Q: What does DFT-PBEsol give for a Bi_Ge center (site 2 of 2) in SnGe3O8 (C2, monoclinic) (1/6 substitution)?
A: The total spin moment per cell is 1 Bohr magnetons and the largest atomic spin magnetic moment is 0.251 Bohr magnetons.

Task: estimate the DFT-PBEsol result for the (110) facet of Heusler VRu2Ga (8.4-Å-thick slab).
Answer: work function 4.72 eV

Task: estimate the DFT (LDA) result for the (11-20) facet of ScCrAs2 (R-3m, rhombohedral) (7.5-Å-thick slab).
Answer: work function 4.48 eV

Task: estimate the WC+U result for a F_O center (site 1 of 3) in Mg3MnO4 (Pmmm, orthorhombic) (1/16 substitution) (remark: doubtful).
Answer: total spin moment per cell 0.000 Bohr magnetons and largest atomic spin magnetic moment 4.458 Bohr magnetons

Q: What does GAM give for the (100) facet of ScCo2BSi (I4mm, tetragonal) (7.2-Å-thick slab)?
A: The work function is 4.08 eV.

Task: estimate the MACE-MPA-0 (machine-learned potential) result for Np2Pt2In (P4/mbm).
Answer: E_f -0.48 eV per atom

Q: What does DFT-r2SCAN give for a neutral V_Ti center (site 1 of 2) in HfTi2SiO8 (P2, monoclinic) (24-site supercell, all Δμ = 0 relative to the elemental phases)?
A: The formation energy E_f is 15.14 eV.

Task: estimate the DFT (LDA) result for the (11-20) surface of KLi2AsBr6 (R-3) (13.4 Å film) (remark: doubtful: it includes the strain energy of another functional's geometry).
Answer: surface formation energy 0.24 J m-2

Q: What does r²SCAN+D3(BJ)-ATM give for the (001) surface of Ti5VGa6 (Immm) (17.5 Å film)?
A: The surface formation energy is 1.74 J m-2.

Q: What does DFT-PBEsol give for a neutral V_Sb center in BaIn2Sb (P4mm, tetragonal) (32 atoms per supercell)?
A: The near-Fermi-level density of states (DOS, window half-width ≈ 0.4 eV) is 0.372 states/eV per atom.

Q: What does DFT-r2SCAN give for a Mo_W center in Ti3WAl2 (P4/mmm, tetragonal) (1/4 substitution)?
A: The ΔE_sub is -0.26 eV.

Task: estimate the HSEsol result for Sc4PdGa3 (Pmm2).
Answer: near-Fermi-level density of states (DOS, window half-width ≈ 0.4 eV) 0.518 states/eV per atom

Q: What does DFT-r2SCAN give for a neutral V_Al center (next to 3 Ni and 3 Pd) in Zr2Pd3NiAl2 (P3m1, trigonal) (32 atoms per supercell)?
A: The mean outward NN displacement Δr around the defect is 0.000 Å and the maximum atomic displacement in the host lattice is 0.053 Å.

Q: What does DFT-r2SCAN give for Zn substituting for Cu in PdCu4In (F-43m) (1 in 16)?
A: The a is 6.885 Å, the average distance from the dopant site to its 6 nearest neighbors is 2.430 Å and the relative change in volume per atom is 0.675 %.

Q: What does DFT-r2SCAN give for a Sb_Ge center in HfRu2Ge (Fm-3m, cubic) (1/8 substitution)?
A: The near-Fermi-level density of states (DOS, window half-width ≈ 0.4 eV) is 0.455 states/eV per atom.

Q: What does DFT-HSE06 give for a neutral V_Rh center (4-fold site) in La2Rh3GaSi4 (P-4m2, tetragonal) (30 atoms per supercell)?
A: The near-Fermi-level density of states (DOS, window half-width ≈ 0.4 eV) is 0.357 states/eV per atom.

Task: estimate the mTASK result for Nb2FeZn (Cmmm).
Answer: near-Fermi-level density of states (DOS, window half-width ≈ 0.4 eV) 0.774 states/eV per atom

Q: What does DFT-r2SCAN give for Y4Ga2Sn3Ge (Cm, monoclinic)?
A: The computed band gap is 0.00 eV.

Q: What does SevenNet-0 (machine-learned potential) give for Sn5PbO8 (P2/m, monoclinic) (remark: doubtful: it relaxed to a cell whose proportions differ from the given one's by over 8%)?
A: The K0 is 49 GPa.

Task: estimate the DFT-PBEsol result for the (10-10) facet of Al2O3 (P6_3/mmc, hexagonal) (10.5-Å-thick slab).
Answer: computed smallest valence-to-conduction band gap at the same k-point 2.539 eV
As measured, bulk Al2O3 (α (sapphire), R-3c) has a band gap of 8.8 eV.

Task: estimate the DFT-PBEsol result for Mg2Zn2SiGeO8 (Cm, monoclinic).
Answer: E_f -2.10 eV per atom

Q: What does DFT-r2SCAN give for a Cl_S center (4-fold site) in LaScNiS3 (P2_1/m, monoclinic) (1/12 substitution)?
A: The a is 7.794 Å, the cell length b is 3.813 Å, the lattice constant c is 8.322 Å, the average distance from the dopant site to its 4 nearest neighbors is 2.957 Å and the relative change in volume per atom is 1.288 %.

Task: estimate the DFT-PBEsol result for the (111) facet of CaF2-type UN2 (12.1-Å-thick slab).
Answer: surface formation energy 1.21 J m-2

Q: What does r²SCAN-L give for a S_N center in Ti3TaN (Pm-3m, cubic) (1/8 substitution) (remark: doubtful: it includes the strain energy of another functional's geometry)?
A: The ΔE_sub is 2.14 eV.